First-principles data

DFT (r2SCAN) run on intermetallic YSc2Zn (Immm) finished: shear modulus = 40.7 GPa, Young's modulus (Y) = 99.5 GPa, Poisson ratio (ν) = 0.22, density = 4.26 g/cm³, bulk modulus of elasticity = 59.5 GPa, universal anisotropy = 0.26